{"compound": "Zn2STe", "space_group": "Cm", "system": "neutral Zn vacancy (VZn) (site 5 of 6), calculated in a cell of 36 atoms", "method": "HSE06", "remark": "doubtful", "net μ_spin per cell [μB]": 0.498, "largest atomic spin magnetic moment [μB]": 0.052}
{"compound": "TaIrRh", "space_group": "P63/mmc", "system": "(10-10) facet, 3.8 Å thick film", "method": "r2SCAN", "E_surf [J/m²]": 2.40}
{"compound": "Ba8IrO2", "space_group": "P-1", "system": "neutral Ba vacancy (VBa) (11-fold site), calculated in a cell of 33 atoms", "method": "HSE06", "near-Fermi-level density of states (DOS, window half-width ≈ 0.4 eV) [states/eV per atom]": 0.719}
{"compound": "Ti3Te2", "space_group": "I4/mmm", "system": "neutral Te vacancy (VTe), Ti-rich limit, 45-atom supercell", "method": "LDA", "remark": "doubtful: it includes the strain energy of another functional's geometry", "energy of formation [eV]": 1.40}
{"compound": "TaNb2CrN2", "space_group": "P4/nmm", "system": "(100) facet, 6.1 Å thick film", "method": "HSE06", "near-Fermi-level density of states (DOS, window half-width ≈ 0.2 eV) [states/eV per atom]": 0.583}
{"compound": "Sc4ZrZn", "space_group": "P4/mmm", "system": "Ag-for-Zn substitution (AgZn), 1 of 4 replaced", "method": "r2SCAN", "substitutional energy [eV]": 0.47}
{"compound": "Co2SnGe", "space_group": "P21/c", "system": "(010) surface, 9.4 Å film", "method": "MS-B86bl", "WF [eV]": 4.25}
{"compound": "TiCu3O4", "space_group": "P2/m", "system": "neutral O vacancy (VO) (3-fold site), 32-atom host supercell, chemical potentials taken from the elemental phases", "method": "MACE-MPA-0+D3(BJ) (machine-learned potential)", "energy of formation [eV]": 3.87}
{"compound": "B6P2AsSb3", "space_group": "P3m1", "system": "neutral interstitial Sb (Sb_{i}), 48-atom host supercell, chemical potentials taken from the elemental phases", "method": "PBEsol", "energy of formation [eV]": 6.48}
{"compound": "LaY5Sb6", "space_group": "C2/m", "system": "(010) facet, 6.5 Å thick film", "method": "LDA", "WF [eV]": 4.20}
{"compound": "CaYO2Cl", "space_group": "C2/m", "system": "(010) surface, 7.9 Å film", "method": "HSE06", "computed electronic band gap [eV]": 4.87}
{"compound": "In3N2P", "space_group": "Cc", "system": "neutral interstitial P (P_{i}), calculated in a cell of 36 atoms", "method": "r2SCAN", "maximum atomic displacement in the host lattice [angstrom]": 1.095}
{"compound": "ZnSb2", "space_group": "P21/c", "method": "HSEsol+SOC", "computed electronic band gap [eV]": 0.74}
{"compound": "NiSbS", "space_group": "P213", "method": "PBEsol", "near-Fermi-level density of states (DOS, window half-width ≈ 0.4 eV) [states/eV per atom]": 0.455}
{"compound": "Sn2Ge2STe3", "space_group": "Pm", "system": "neutral Ge on the Sn site (GeSn) (2-fold site), 32-atom host supercell, chemical potentials taken from the elemental phases", "method": "r2SCAN+rVV10", "energy of formation [eV]": 0.67}
{"compound": "TbCuSb2", "space_group": "P4/nmm", "method": "r2SCAN", "ΔEf [eV atom⁻¹]": -0.74}